Simulation summary

Formula  Space group  Case  Method  Remark  Formation energy [eV]
VSeO4  P21/c  neutral missing O atom (Va_O) (next to 1 Se and 2 V), 48-atom cell, from the pure elements  GGA-PBEsol  -  3.45
Cd4Te3Se  R3m  neutral missing Te atom (V_Te), under -3% of biaxial strain in the (111) plane, 32-atom cell, from the pure elements  r²SCAN  doubtful: it includes the strain energy of another functional's geometry  1.31
GeBi4Te7  P-3m1  neutral Te-on-Bi antisite (site 1 of 2), 36-atom cell, from the pure elements  r2SCAN+rVV10  -  1.53
Cu2CdO4  I41/amd  neutral missing Cd atom (V_Cd), 28-atom cell, from the pure elements  PBE+D3(BJ)  doubtful: it includes the strain energy of another functional's geometry  4.50
lanthanum oxyiodide  P4/nmm  neutral Li in an interstitial position (Li_i), 24-atom cell, from the pure elements  SCAN  doubtful: it includes the strain energy of another functional's geometry  1.13
2H delafossite copper gallium oxide  -  neutral missing Cu atom (V_Cu), 32-atom cell, from the pure elements  PET-MAD-S 1.6 (machine-learned potential)  -  1.02
Al4SeS3  P3m1  neutral missing Se atom (V_Se), 32-atom cell, from the pure elements  PBE+D3(BJ)  -  2.87
Cd3Hg2Se2Te3  Cm  neutral antisite Te on the Se sublattice (Te_Se) (next to 4 Cd), 30-atom cell, from the pure elements  GGA-PBEsol  -  0.31
rubidium hexachloroplumbate  Fm-3m  neutral H in an interstitial position (H_i), 36-atom cell, from the pure elements  GGA-PBEsol  doubtful: the cell's symmetry or starting geometry may have kept it from a lower structure  1.88
LaCo2Ge  R-3m  neutral missing La atom (V_La), 32-atom cell, from the pure elements  DFT-LDA  -  4.15
L12 PdAu3  -  neutral Pd interstitial (Pd_i), 32-atom cell, Au-rich  MACE-MPA-0 (machine-learned potential)  -  4.00
Na6S5O  P31m  neutral Na vacancy (11-fold site), 36-atom cell, from the pure elements  PET-OMat-S (machine-learned potential)  -  1.84
CoNi3Si8  Cmmm  neutral missing Si atom (V_Si) (next to 2 Co, 2 Ni and 6 Si), 24-atom cell, from the pure elements  r²SCAN  -  1.73
CdHgTe2  P3m1  neutral Te vacancy (next to 1 Cd and 3 Hg), 36-atom cell, from the pure elements  GGA-PBEsol  -  2.13
W5S6Se4  Cm  neutral Se interstitial (Se_i), 30-atom cell, from the pure elements  PBE+D3(BJ)  -  3.89
NiCuAl  P3m1  neutral missing Ni atom (V_Ni), 27-atom cell, from the pure elements  GGA-PBE  -  1.43
wurtzite zinc telluride  -  neutral Zn interstitial (Zn_i), 36-atom cell, Zn-rich  MACE-MPA-0 (machine-learned potential)  -  1.25
Cs4Au6S5  P31m  neutral missing S atom (V_S) (3-fold site), 30-atom cell, from the pure elements  GGA-PBEsol  -  1.56
Cd2SSe  P3m1  neutral Cd vacancy (next to 1 S and 3 Se), 32-atom cell, from the pure elements  r²SCAN  doubtful: it includes the strain energy of another functional's geometry  3.65
GeSb2Se2Te2  R3m  neutral missing Se atom (V_Se) (next to 3 Ge and 3 Sb), 28-atom cell, from the pure elements  rev-vdW-DF2  -  1.87
CuGaAl  F-43m  neutral missing Ga atom (V_Ga), 24-atom cell, from the pure elements  PET-MAD-S 1.6 (machine-learned potential)  -  1.92
In2Al3As5  C2  neutral missing As atom (V_As) (site 3 of 3), 40-atom cell, from the pure elements  r²SCAN  doubtful: it includes the strain energy of another functional's geometry  4.23
AuCuAl2O4  P-6m2  neutral O vacancy (next to 3 Al and 1 Cu), 32-atom cell, from the pure elements  r²SCAN  -  6.05
body-centered tetragonal zinc oxide  -  neutral missing O atom (V_O), under +3% of biaxial strain in the (001) plane, 32-atom cell, O-rich  MACE-MPA-0+D3(BJ) (machine-learned potential)  -  4.33
Ge9Si  Cm  neutral Si interstitial (Si_i), 30-atom cell, Si-rich  RPBE  doubtful: it includes the strain energy of another functional's geometry  3.85
silica  P-1  neutral missing O atom (V_O) (site 2 of 3), 36-atom cell, O-rich  LAK  doubtful: it includes the strain energy of another functional's geometry  5.77
GaAl3P2Sb2  P-4m2  neutral antisite Al on the Ga sublattice (Al_Ga), 32-atom cell, from the pure elements  PET-OMAD-S (machine-learned potential)  -  0.02
Si7Ge  P-43m  neutral missing Si atom (V_Si) (next to 4 Si), 32-atom cell, Si-rich  GGA-PBE  -  3.45
WMoS2Se2  Pm  neutral Mo vacancy (site 2 of 2), 24-atom cell, from the pure elements  r2SCAN+rVV10+SOC  doubtful: it includes the strain energy of another functional's geometry  5.76
Ti2SSe3  P3m1  neutral H in an interstitial position (H_i), 24-atom cell, from the pure elements  r2SCAN+rVV10  doubtful: it includes the strain energy of another functional's geometry  0.81
Mo4S4SeTe3  P3m1  neutral Li in an interstitial position (Li_i), 36-atom cell, from the pure elements  PBE+D3(BJ)  -  -1.47
MoRu3  P63/mmc  neutral Ru vacancy, 24-atom cell, Mo-rich  GGA-PBEsol  doubtful: it includes the strain energy of another functional's geometry  2.95